Calculated properties

Q: What does GGA-PBE give for hexagonal YMn3Co3P4 (yttrium manganese cobalt phosphide) in P-6m2, no. 187?
A: The magnetic moment per atom is 0.00 μB per atom.